- amorphous InGaZnO4 with 6.9 OH per nm², reaction O-H* + Sn(iPr)(NMe2)3 → O-Sn(iPr)(NMe2)2* + HNMe2 (first ligand exchange), 1.16 nm² cell: r2SCAN+rVV10 (remark: one patch of a glass that a learned potential made) final-state Sn–O bond length (new bond) 1.95 Å
- amorphous SiO$_{2}$ with 4.1 × 10¹⁴ OH groups/cm², reaction (O)2Sn(NMe2)2* + H2O → (O)2Sn(NMe2)(OH)* + HNMe2 (co-reactant's ligand exchange; following O-H* + Sn(NMe2)4 → O-Sn(NMe2)3* + HNMe2 and then O-H* + O-Sn(NMe2)3* → (O)2Sn(NMe2)2* + HNMe2; the grafted Sn is bonded to two O of the surface), 1.45 nm² cell: r2SCAN+rVV10 (remark: one patch of a glass that a learned potential made) final-state Sn–O bond length (new bond) 1.97 Å, final-state H–O bond length (new bond) 0.98 Å
- hydroxylated β-Ga$_{2}$O$_{3}$ substrate, (010) face, OH site density 5.8 nm^-2 (terminal) and 5.8 nm^-2 (bridging), reaction O-Sn(OMe)3* + H2O → O-Sn(OH)(OMe)2* + MeOH (co-reactant's ligand exchange; following O-H* + Sn(OMe)4 → O-Sn(OMe)3* + MeOH; the grafted Sn is bonded to two O and one OH of the surface), 1.37 nm² cell: r2SCAN+rVV10 bond distance of the new Sn-O bond in the product state 1.99 Å
- hydroxylated rutile SnO2(110), with 4.7 terminal OH and 4.7 bridging OH per nm², reaction O-Sn(OMe)3* + H2O → O-Sn(OH)(OMe)2* + MeOH (co-reactant's ligand exchange; following O-H* + Sn(OMe)4 → O-Sn(OMe)3* + MeOH; the grafted Sn is bonded to one O and one OH of the surface), 1.29 nm² cell: r2SCAN+rVV10 (remark: sensitive to the slab's thickness; the starting surface has a lower form) final-state Sn–O bond length (new bond) 2.03 Å